- ZrO₂ in the tetragonal P42/nmc structure with Ga replacing 6.25% of the cations, charge-balanced by vacancies on 1.56% of the O sites, +1% biaxial strain relative to the polar phase's (111) plane, lowest-energy orientation for this phase, one Zr₃₀Ga₂O₆₃ SQS cell: HSE06 on r²SCAN+rVV10 geometries (remark: not checked against measurements) theoretical energy gap (counting any defect levels) 5.51 eV
- Ti substituting for Al at the (101)[010] symmetric tilt grain boundary in θ-CuAl2, most stable site, one solute atom per 0.92 nm²: DFT-r2SCAN (remark: a lower structure of the clean boundary exists) nearest Cu neighbour distance from the Ti solute 2.73 Å, nearest Al neighbour distance from the Ti solute 2.78 Å, Bader charge of solute Ti 1.15 e, Hirshfeld magnetic moment of the titanium solute 0.00 Bohr magnetons, Ti solute Voronoi volume 16.9 Å³
- amorphous 4:2:3 indium-gallium-zinc oxide, O atom (bonded to 3 In; 3.92 Å from the defect) at interstitial H (charge -1; as a hydroxyl; nearest metals Ga at 2.2 Å, Zn at 2.2 Å, Ga at 2.5 Å, Zn at 2.6 Å and In at 3.1 Å): DFT-r2SCAN (remark: not checked against measurements; a learned potential made the glass; metals trap two of the electrons, and in HSE06 such forms are almost never as stable as charge +1; includes a lasting rearrangement of the glass; without the cell's charged background, about 0.2 eV higher per unit of positive charge; with the core hole its sign may differ) initial-state ΔBE(O 1s) vs. the O mean in the defect-free film -0.37 eV, ΔE_B(O 1s, initial state) with respect to the same site in the defect-free cell -0.21 eV
- aqueous cleavage of the Sn-O bond of Sn(OH)3-OSn(OH)2CH3 (a cluster model of a tin-oxo resist) by HF with H3O⁺, 1 M pre-complexed etchant, +3 explicit H2O, new metal-ligand bond forms first: ωB97M-V/SMD//B3LYP-D4 (remark: this method missed its lab check; the change with temperature is unreliable; the metal has fewer neighbors than in many solids, so may react far more easily than its film; the metal may hold too few waters; ωB97M-V's barriers on metals are below measured ones; forms with a further bridge, which can be much lower, were left out) Gibbs free energy of activation ΔG‡ at 80 °C for the greatest climb from the reactants or any previously reached minimum 46.3 kJ mol⁻¹, log10 of the reaction rate per bond in 1/s from the Eyring equation at 80 °C with the preassociated etchant complex at 1 M 6.0
- amorphous Ga-Zn oxide (Ga:Zn = 1:5), O atom (bonded to 4 Zn; 2.92 Å from the defect) at an O vacancy holding one H (charge -1; as H on metal; the missing O was bonded to 4 Zn; nearest metals Zn at 1.4 Å, Zn at 1.6 Å, Zn at 1.8 Å, Zn at 2.2 Å and Zn at 3.6 Å): DFT-r2SCAN (remark: such values missed their lab check; a learned potential made the glass; metals trap two of the electrons, and in HSE06 such forms are almost never as stable as charge +1) ¹⁷O quadrupole coupling constant (C_Q) -1.87 MHz, asymmetry parameter η of the electric field gradient tensor 0.51
- amorphous Si3N4 with 4.3 NH2 and 4.3 NH per nm², bis(ethylcyclopentadienyl)ruthenium adsorbed on a full inhibitor layer of butanoic acid (bound by nPrCOOH + NH2* → C4H7O2* + NH3; 4.3 per nm²), less one molecule per cell,, 1.16 nm² cell: transition-state theory on optB88-vdW//r²SCAN+rVV10 (remark: not checked against measurements; one patch of a glass that a learned potential made; the slab has a lower form; with estimated vibrations) Arrhenius E_a for molecular desorption at 250 °C 0.90 eV, lg(k_des/s⁻¹), molecular desorption, T = 150 °C 7.5, lg(k_des/s⁻¹), molecular desorption, T = 250 °C 9.6, lg(k_des/s⁻¹), molecular desorption, T = 350 °C 11.0
- gaseous HfH4, name: hafnium tetrahydride: ωB97X-D3(BJ) net atomic charge of hafnium in the Hirshfeld scheme 0.75 e, per-atom H Hirshfeld charge -0.19 e
- H interstitial near where pseudomorphic Al₀.₂₅Ga₀.₇₅N meets the (0001) face of GaN, 2.5 Å into the Al0.25Ga0.75N from interface 1, the Ga face, (0001), of GaN against Al0.25Ga0.75N, bonded to 1 Ga + 1 N at charge +1, bonded to 1 Al + 2 Ga at charge -1: DFT-HSE06 (remark: one site in one model; a metastable level; this method missed its lab check) vertical transition level relative to the valence band maximum of GaN, q = 0 → -1 3.10 eV, ionic relaxation energy in charge state -1 after a vertical transition from charge state 0 1.14 eV, vertical transition level relative to the valence band maximum of GaN, q = -1 → 0 1.00 eV, ionic relaxation energy in charge state 0 after a vertical transition from charge state -1 0.96 eV, offset ΔQ of the potential energy minima in the configuration coordinate diagram, 0/-1 2.0 amu^½ Å
- a-In-Ga-O (cation ratio In:Ga = 2:1), O atom (bonded to 3 In and 1 Ga; 2.69 Å from the defect) at an O vacancy (charge +2; the missing O was bonded to 1 In and 2 Ga; nearest metals Ga at 2.3 Å, Ga at 2.4 Å, In at 2.4 Å, Ga at 3.1 Å and Ga at 3.1 Å): DFT-r2SCAN (remark: not checked against measurements; a learned potential made the glass; the structure isn't a minimum in HSE06; includes a lasting rearrangement of the glass; without the cell's charged background, about 0.2 eV higher per unit of positive charge; with the core hole its sign may differ) initial-state ΔBE(O 1s) vs. the O mean in the defect-free film 0.26 eV, ΔE_B(O 1s, initial state) with respect to the same site in the defect-free cell 0.02 eV
- tetragonal Al₃V (vanadium trialuminide) (I4/mmm, No. 139), chlorine interstitial (Clᵢ), TiAl3 prototype, Pearson symbol tI8: LAK + defect scattering theory (remark: not checked against measurements; only the initial slope, as a whole at.% may add far less; a host atom left its site as it relaxed; may not be converged with the cell's size) average residual resistivity per at.% over crystal directions, dilute limit 191 μΩ cm per at.%
- clean NiSi(010) (Pnma setting, b the shortest axis), Al atom (bonded to 2 C and Cl, and to 2 Ni of the surface) of intact adsorbed AlMe2Cl, coverage 0.89 × 10¹⁴ cm⁻²: r²SCAN ΔSCF on r²SCAN+rVV10 geometries (remark: not checked against measurements; the thin slab distorts; the surface is metastable, as it has a lower form; at best metastable, as a reacted form is lower) Al 2p3/2 core-electron binding energy shift (ΔCEBE) relative to Al attached to 2 C and Cl in an isolated (CH3)2AlCl molecule, once the adsorbate-free surface's work function is added -2.54 eV, initial-state part of the Al 2p3/2 shift (relative to Al bonded to 2 C and Cl in gaseous AlMe2Cl, after adding the adsorbate-free surface's work function) 0.33 eV, final-state (screening) part of the Al 2p3/2 shift (relative to Al bonded to 2 C and Cl in gaseous AlMe2Cl, after adding the adsorbate-free surface's work function) -2.87 eV
- TiO₂ in the rutile structure with Hf occupying 1 of the Ti sites in 8 formula units, (110) layer locked in plane to the SnO₂ lattice, single-domain monoclinic Cm, parent rutile cell with b ≥ a, all lattice vectors held fixed, 0 K: DFT (LDA) (remark: the same calculation in r2SCAN+rVV10 missed its lab check; functionals give different space groups; for one orientation of the dopants; the cell is polar, so this may be a frozen ferroelectric's response; undoped rutile TiO2 comes out much too soft) minimum principal static relative permittivity 65.6, intermediate principal component of the diagonalized static dielectric tensor 90.1, max. principal static k-value 215
- ZrB2 (P6/mmm), Al migration by the vacancy mechanism, on Zr's site, paired with a vacancy of Zr: PBEsol on r²SCAN geometries (remark: not checked against measurements; activation energies built on it missed their lab check) migration energy in the (001) plane 5.12 eV, upper bound on the barrier to 3D long-range migration, E_m 8.48 eV, highest transition-state energy among the impurity hops, referenced to the ground-state impurity–vacancy complex 1.18 eV
- SiClF_ads → SiCl_ads + F_ads on silicon-terminated TaSi₂(101̄2): harmonic transition-state theory on optB88-vdW//rev-vdW-DF2 (remark: the same calculation in rev-vdW-DF2 missed its lab check on barriers; the surface itself rearranges) log10 of the forward rate coefficient in s⁻¹ at 200 °C 8.3, log10 of the forward rate coefficient in s⁻¹ at 300 °C 8.9, log10 of the forward rate coefficient in s⁻¹ at 400 °C 9.4, log10 of the reverse rate constant in s⁻¹ at 300 °C, per site at unit coverages 7.4
- gas-phase reaction Ir(thd)(CO)2 → Ir(thd)(CO) + CO, thd: 2,2,6,6-tetramethyl-3,5-heptanedionato: PBE0-D3(BJ) (remark: not checked against measurements) bond dissociation enthalpy at 298 K 302.9 kJ mol⁻¹, reaction entropy change at 298 K, 1 bar 165 J/(mol K)
- solute C₃H₇NO₂ in liquid H2O, singlet, protonated at amine N; ligand, in any protonation state: β-alaninate: B3LYP-D4/C-PCM with 12 explicit outer waters ⟨n_HB⟩ donated to outer-shell waters 1.7, average number of hydrogen bonds accepted from outer-sphere water molecules 4.7
- Ag in place of one Ni atom in the top plane of the Ni-terminated δ-Ni2Si(100) surface, axes b < a < c: RPBE on rescaled rev-vdW-DF2 geometries (remark: the same calculation in rev-vdW-DF2 missed its lab check on pure metals) energy of segregation from the corresponding site 4.4 Å deep to this site (negative if favorable) -1.37 eV
- diamond-cubic germanium, germanium self-interstitial (Geᵢ), at the measured lattice, charge +1, spin 1/2, about Cs symmetry, nucleus: Ge with 4 Ge at 2.43 to 2.50 Å, 3.63 Å from the atom with the most spin: r²SCAN on HSE06 geometries (remark: this charge is never the stable one; the isotropic part lacks core polarization) ⁷³Ge Fermi contact hyperfine interaction -25.9 MHz, ⁷³Ge dipolar hyperfine constant T (A∥ = a_iso + 2T) -3.56 MHz
- a-InGaZnO₄ (6.9 OH/nm²), C atom (in a molecule with no bond to the surface; bonded to 2 H and 2 C; one of 2 alike) of intact adsorbed Ru(EtCp)2, coverage 0.86 × 10¹⁴ cm⁻²: PBEsol ΔSCF on r²SCAN+rVV10 geometries (remark: its lab check passed, but had no case like this; one small patch, and a learned potential made the glass; the surface is metastable, as it has a lower form) E_B(C 1s) (adsorbate-free surface E_vac = 0, calibrated to one experimental line) 290.03 eV
- cubic RuAl (ruthenium aluminide) (Pm3̄m, No. 221): PBEsol + non-self-consistent spin-orbit coupling on rescaled r²SCAN geometries (remark: not checked against measurements) area-normalised bulk conductance in the ballistic limit ([010] direction, 300 K) 1.26 ×10¹⁵ S/m²
- orthorhombic B₃Nb₂ (Cmcm, No. 63), (001)-oriented single crystal, current in the (001) plane at 90° to [100], completely diffuse boundary scattering at the surfaces: r²SCAN + a Boltzmann size-effect model (remark: not checked against measurements; its bulk resistivity comes from a calculation that missed its lab check) electrical resistivity as a 5 nm thin film at 295 K 31.1 μΩ cm, electrical resistivity as a 10 nm thin film at 295 K 24.0 μΩ cm, electrical resistivity as a 20 nm thin film at 295 K 20.2 μΩ cm
- reaction AsO₂F(g) + e⁻ → AsO₂⁺(g) + F⁻(g) + e⁻: ωB97M-V//ωB97X-D3(BJ) (remark: not checked against measurements) reaction threshold energy from thermochemistry at 0 K 10.96 eV
- amorphous WO₃ with 4.1 × 10¹⁴ OH/cm² (model of W native oxide), reaction HfCp(OMe)3 → Hf(C5H5)(OMe)2* + OMe* (HfCp(OMe)3 = (cyclopentadienyl)trimethoxohafnium), cell footprint 1.46 nm², gas pressure set to 10 Pa: transition-state theory on rev-vdW-DF2//r²SCAN+rVV10 (remark: this method missed its lab check on sticking probabilities; a lower path may exist; a structure isn't fully relaxed; one patch of a glass that a learned potential made; other bonds change too; the adsorbed molecule has a nearly broken bond; with estimated vibrations) log10(k/s⁻¹) from the adsorbed state at 250 °C 8.7
- Σ3 [11̄0] asymmetric tilt grain boundary with boundary planes (772̄) and (1 1 10) in bcc Mo: DFT-PBEsol (remark: not checked against measurements) separation energy 5.43 J/m^2